Calculated properties

crystal	symmetry	theory	result
Ag2TeSeS	Cm	r2SCAN meta-GGA	volumetric mass density 5.941 g/cm^3; average nearest-neighbour interatomic distance 2.484 angstrom; lattice constant a 16.77 angstrom; unit-cell parameter b 4.229 angstrom; c 7.165 angstrom; conventional unit-cell parameter β 92.10 deg
YbAgIn2	Cmcm	r2SCAN meta-GGA	volumetric mass density 9.002 g/cm^3; average nearest-neighbour interatomic distance 2.913 angstrom; lattice constant a 4.649 angstrom; average distance from Ag to its 9 nearest neighbors 2.986 angstrom
CaNiPd3Ga6	P-6m2	r2SCAN meta-GGA	volumetric mass density 7.749 g/cm^3; average nearest-neighbour interatomic distance 2.569 angstrom; lattice constant a 7.288 angstrom; c 3.897 angstrom; average distance from Pd to its 8 nearest neighbors 2.654 angstrom; average distance from Ni to its 8 nearest neighbors 2.499 angstrom
FeCo4NiPd2	Cm	r2SCAN meta-GGA	volumetric mass density 9.638 g/cm^3; average nearest-neighbour interatomic distance 2.489 angstrom; lattice constant a 8.893 angstrom; unit-cell parameter b 5.197 angstrom; c 8.875 angstrom; conventional unit-cell parameter β 108.9 deg